B3NPAs (space group Cm, No. 8), (010) surface plane, 7.4 Å slab | DFT-HSE06 | E_vac − E_CBM: 4.0 eV
Ba4As2O (space group I4mm, No. 107), (100) surface plane, 10.1 Å slab | N12-SX | E_vac − E_CBM: 1.2 eV
CoO8Cl2, two-dimensional crystal | DFT-HSE06 | E_vac − E_CBM: 4.4 eV
Mg3Hg2Se5 (space group I-4m2), (100) surface, 8.5 Å film | DFT-PBEsol | E_vac − E_CBM: 4.4 eV
cadmium telluride (space group P42/mnm, No. 136), (101) surface plane, 11.9 Å slab | DFT-HSE06 | E_vac − E_CBM: 3.7 eV; vs observed: CdTe (F-43m): electron affinity 4.28 eV (p-type)
lead hafnate (space group C2/m, No. 12), (110) surface plane, 11.2 Å slab | r2SCAN+rVV10 | E_vac − E_CBM: 2.3 eV
KAuCl2 (space group C2/m, No. 12), (100) surface plane, 16.3 Å slab | WC | E_vac − E_CBM: 2.8 eV
LiCaSb (space group Pnma, No. 62), (001) surface plane, 12.3 Å slab | HSE12 | E_vac − E_CBM: 1.6 eV
rubidium tin trichloride (space group P21/m, No. 11), (100) surface plane, 22.0 Å slab | r2SCAN+D3(BJ)-ATM | E_vac − E_CBM: 2.6 eV
InGaS2 (space group P63mc, No. 186), two-dimensional crystal, number of layers: 1 | r2SCAN+D3(BJ) (remark: doubtful) | E_vac − E_CBM: 4.4 eV
VNbO4 (space group I41/a), (001) surface, 5.1 Å film | r2SCAN+D3(BJ)-ATM | E_vac − E_CBM: 4.8 eV
HgI2, sheet | HSEsol | E_vac − E_CBM: 4.0 eV
Ca5MgS6 (space group C2/m, No. 12), (010) surface plane, 11.8 Å slab | TASK | E_vac − E_CBM: 0.7 eV
BaAl2Te4 (space group P4/nbm), (100) surface, 8.4 Å film | DFT (LDA) | E_vac − E_CBM: 3.7 eV
Rb2MgCl2Br2 (space group I4/mmm, No. 139), (100) surface plane, 7.5 Å slab | DFT-r2SCAN | E_vac − E_CBM: 1.5 eV
Ca6SeTe5 (space group C2/m, No. 12), (010) surface plane, 6.6 Å slab | DFT-r2SCAN | E_vac − E_CBM: 2.8 eV
BeGeAs2 (space group I-42d, No. 122), (110) surface plane, 3.8 Å slab | MS2 | E_vac − E_CBM: 4.4 eV
CdZnS2 (space group I-42d, No. 122), (110) surface plane, 4.0 Å slab | DFT-HSE06 | E_vac − E_CBM: 3.3 eV
Al3PAs2 (space group Imm2, No. 44), (010) surface plane, 17.9 Å slab | DFT-r2SCAN | E_vac − E_CBM: 4.4 eV
tin monosulfide (space group I4/m, No. 87), (110) surface plane, 11.8 Å slab | LAK | E_vac − E_CBM: 3.8 eV; vs observed: SnS (Pnma): electron affinity 3.65 eV (single crystal, 300 K, XPS and IPES)
MgZn5O6 (space group C2/m, No. 12), (100) surface plane, 6.4 Å slab | r2SCAN+D4 | E_vac − E_CBM: 3.6 eV
Ca2PbSnO6 (space group P21/c, No. 14), (010) surface plane, 11.6 Å slab | DFT-HSE06 | E_vac − E_CBM: 4.8 eV
InGaAl3Sb5 (space group Cm, No. 8), (010) surface plane, 4.4 Å slab | DFT-PBEsol | E_vac − E_CBM: 3.8 eV
Ba2Bi2S5 (space group C2/m, No. 12), (110) surface plane, 9.7 Å slab | DFT (LDA) | E_vac − E_CBM: 2.7 eV
copper germanate, two-dimensional crystal | DFT-PBEsol | E_vac − E_CBM: 6.0 eV
NaCaP (space group F-43m, No. 216), (110) surface plane, 9.5 Å slab | sX-LDA | E_vac − E_CBM: 2.7 eV
Ba2SbSnP (space group P21/m), (010) surface, 9.2 Å film | DFT-r2SCAN | E_vac − E_CBM: 2.5 eV
Al3B2As5 (space group R3m, No. 160), (11-20) surface plane, 7.5 Å slab | rev-vdW-DF2 | E_vac − E_CBM: 4.2 eV
ScAsSe (space group Pnma, No. 62), (001) surface plane, 13.6 Å slab | DFT-HSE06 | E_vac − E_CBM: 4.4 eV
Cs2TlAs (space group Amm2, No. 38), (010) surface plane, 8.4 Å slab | HLE16 | E_vac − E_CBM: 2.2 eV
Pb2SnS3, slab cut parallel to the (100) plane, ≈8-Å-thick layer, film plane {110} in the underlying cubic frame | HISS+SOC | E_vac − E_CBM: 3.7 eV
Pb3Sn2S2Te3 (space group Cm, No. 8), (010) surface plane, 8.7 Å slab | DFT-HSE06 | E_vac − E_CBM: 3.5 eV